Calculated properties

formula  space group  system  method  remark  result
FePd₄CoPt₃  Cm  -  PBEsol  -  magnetic moment 0.79 μ_B/atom
ordered MgSe₀.₂₅Te₀.₇₅  Amm2  -  PBEsol+D3(BJ)  -  m_e* 0.19 mₑ
Sc2PdAg  Fm-3m  neutral Ag vacancy, 32-atom cell, from the pure elements  r²SCAN+SOC  -  energy of formation 0.99 eV
ordered Hg₀.₂₅Zn₀.₇₅Te  R3m  Bi_Te (site 4 of 4), site fraction 1/16  r²SCAN+D3(BJ)  doubtful: it includes the strain energy of another functional's geometry  substitution energy E_sub 1.94 eV
InNbO3  -  neutral Nb vacancy in a sheet, 30-atom cell  HISS  doubtful  ionization potential 6.47 eV
CdI2-type hafnium disulfide  -  Li_Hf, site fraction 1/9  PET-OMat-S (machine-learned potential)  doubtful: it includes the strain energy of another functional's geometry  substitution energy E_sub 5.78 eV
cubic perovskite strontium ferrate(IV)  -  Ga_Fe, site fraction 1/7  r2SCAN  -  mean density of states in a window of roughly ±0.4 eV centred on E_F 0.115 states/eV per atom; electron spin polarization in an energy window around E_F 38.77 %; net spin magnetisation per cell 23 Bohr magnetons; maximum atom-resolved spin moment 3.188 Bohr magnetons
KVCl₆ (110)  F-43m  6.8 Å thick film  PET-OMat-S (machine-learned potential)  -  specific surface energy 0.01 J/m2